DFT results

compound & theory & distance to the nearest Ru atom (at the easiest hop's saddle) [Å] & height above the clean surface's outermost atom (at the easiest hop's saddle) [Å] & Bader charge (at the easiest hop's saddle) [e] & magnitude of its Hirshfeld spin moment (at the easiest hop's saddle) [μB] \\
\hline
single Ti atom adsorbed on the Ru(0001) surface at a biaxial tensile strain of 3% & r2SCAN+rVV10 & 2.33 & 1.71 & 1.10 & 0.00 \\